Q: What does DFT-PBEsol give for Hf₄Zr₃Sn (Pmm2, No. 25) (-1.5% strain along [010], no Poisson relaxation)?
A: The average nearest-neighbor distance is 3.051 Å, the shortest center-to-vertex distance in the Hf coordination polyhedron is 3.022 Å and the largest Hf–ligand distance in the first coordination shell is 3.192 Å.

Q: What does DFT-PBE give for NiAu₇ (Fm3̄m, No. 225)?
A: The computed energy gap is 0.00 eV.

Task: estimate the GFN1-xTB (tight binding) result for GaAl₃PAs₃ (Cm, No. 8) (uniaxially strained by +1.6% along [010]).
Answer: E(ε) − E(0) 1.407 meV per atom and uniaxial normal stress (compression negative) 1.273 GPa

Q: What does PBE+D3(BJ) give for WMo3S7Te (P3m1) (-1% biaxial strain in the (0001) plane)?
A: The cell parameter a is 3.157 Å, the unit cell dimension c is 24.69 Å, the crystallographic density D_x is 6.418 g/cc, the average nearest-neighbor distance is 2.424 Å, the shortest center-to-vertex distance in the Te coordination polyhedron is 2.696 Å and the largest Te–ligand distance in the first coordination shell is 2.696 Å.

Task: estimate the PBE+U result for CuMnTaO₄ (P4₃22, No. 95).
Answer: max. atomic spin moment m_s 4.600 Bohr magnetons

Task: estimate the GFN1-xTB (tight binding) result for InAl2P3 (I-4m2).
Answer: stiffness matrix element C44 39.92 GPa, VRH Poisson's ratio 0.306, Vickers hardness H_V from an empirical formula 4.728 GPa, polycrystalline longitudinal elastic wave velocity v_l 5.977 km s⁻¹, polycrystalline shear wave velocity 3.159 km s⁻¹ and Θ_D (elastic) 369.3 K

Q: What does DFT (LDA) give for HfRuN₂ (P3m1, No. 156) (remark: doubtful: it includes the strain energy of another functional's geometry)?
A: The formation enthalpy is -0.89 eV atom⁻¹.

Q: What does DFT-PBE give for HgZn₃Te₄ (P3m1, No. 156) ((112̄0)-plane biaxial strain: +3%, cell clamped out of plane)?
A: The E(ε) − E(0) is 15.61 meV per atom and the average in-plane stress (σ_xx + σ_yy)/2 (tensile > 0) is 2.459 GPa.

Task: estimate the DFT-PBEsol result for a two-dimensional (2D) nanosheet of SnCdSeTe (remark: doubtful).
Answer: E_vac − E_CBM 3.91 eV

Task: estimate the DFT-PBEsol result for SnSi₆C₇ (R3m, No. 160) (uniaxially strained by -1.2% along [0001]).
Answer: E(ε) − E(0) 2.523 meV per atom and uniaxial normal stress (compression negative) -6.011 GPa

Q: What does PET-MAD-S 1.6 (machine-learned potential) give for CdZnSSe (Pmm2) (at 0.5 GPa)?
A: The cell volume per atom is 23.7 A^3/atom.

Task: estimate the DFT-PBEsol result for Sc5InN6 (P2/m) (+1.6% biaxial strain in the (001) plane).
Answer: electron effective mass 0.26 mₑ

Task: estimate the PET-OMat-S (machine-learned potential) result for SnGeSi₁₄ (P4̄2m, No. 111).
Answer: bulk elastic modulus 81 GPa

Task: estimate the rev-vdW-DF2 result for Ge₄SSe₂Te (Pm, No. 6) ((001) biaxial strain, ε = +1%) (remark: doubtful).
Answer: electron effective mass 0.22 mₑ

Q: What does PET-OMAD-S (machine-learned potential) give for Zr₂MoNb₂N₅ (R3m, No. 160)?
A: The formation enthalpy is -1.30 eV atom⁻¹.

Q: What does DFT-PBEsol give for SrGeTi₂O₆ (P4mm, No. 99) (remark: doubtful)?
A: The electron effective mass is 0.98 mₑ.